1. AlCu<sub>2</sub>Ni [I4/mmm, no. 139], (100) surface, 3.5 Å film: r2SCAN surface formation energy 2.0 J m-2
2. K2NiF4-type SnBa<sub>2</sub>O<sub>4</sub>, Au<sub>Sn</sub>, 1 in 5: HSE06 substitution energy E<sub>sub</sub> 6.6 eV
3. GeSi13 [Imm2]: PBEsol calculated largest eigenvalue gap in the neighborhood of the Fermi level 0.440 eV, calculated highest occupied to lowest unoccupied eigenvalue gap 0.440 eV
4. ScAgGa, (100) film, about 9 Å thick ({11-20} on the underlying hexagonal axes), with Au for the outermost Ag: PBEsol nearest-neighbor distance averaged over all atoms 2.686 Å, distance between the outermost atomic planes 6.984 Å, minimum distance d<sub>min</sub> from a substitution site to any atom in the rest of the slab 2.582 Å